* a free-standing (001) film of 6 cation layers cut from tetragonal (P42/nmc) ZrO2, indexed on a 3.6 × 3.6 × 5.2 Å cell, with 1 H2O taken up on each face per 26 Å² cell: r2SCAN+rVV10 (remark: this method missed its lab check; the film left that phase as it relaxed, and what it became depends on the search) average adsorption energy E_ads per H2O molecule, referenced to the clean slab (negative if favourable) -1.981 eV